Simulation summary

* (100) CdSc₂Ge₂ surface in P4/mbm: r²SCAN workfunction 4.23 eV
* Hf3Ge2 in P4/mbm, (201) surface: GGA-PBEsol surface formation energy 2.02 J m⁻²